a-In–Ga–Zn–O with cation ratio In:Ga:Zn = 1:1:2, O atom (of those within 4 Å) whose 1s level changes most at an O vacancy (charge 0) by LAK with a full core hole on r2SCAN geometries (remark: such values missed their lab check; a learned potential made the glass; some sites may ionize in a larger cell; some sites aren't minima in HSE06; some sites include a lasting rearrangement of the glass) -> O K-edge centroid scatter (1σ, 32 sites) 0.24 eV, O K-edge XAS centroid (528–548 eV, 1 eV broadening, calibrated to the measured ZnO peak), averaged over the 4 sites bonded to 2 Ga and 1 Zn 538.69 eV, O K-edge XAS centroid (528–548 eV, 1 eV broadening, calibrated to the measured ZnO peak), averaged over the 3 sites bonded to 1 Ga and 3 Zn 538.52 eV, site-averaged O K-edge XANES centroid for O coordinated by 1 In + 1 Ga + 1 Zn (3 sites, range 528–548 eV, broadening 1 eV, aligned to the experimental ZnO peak) 538.54 eV, site-averaged O K-edge XANES centroid for O coordinated by 1 In + 1 Ga + 2 Zn (7 sites, range 528–548 eV, broadening 1 eV, aligned to the experimental ZnO peak) 538.41 eV, O K-edge XAS centroid (528–548 eV, 1 eV broadening, calibrated to the measured ZnO peak), averaged over the 3 sites bonded to 1 In and 3 Zn 538.63 eV